Simulation summary

1. LaPd4Ga8 [I4/mmm, tetragonal]: r²SCAN mean Bader basin volume (La) 21.2 Å³, mean Bader basin volume (Pd) 18.0 Å³, mean Bader basin volume (Ga) 15.5 Å³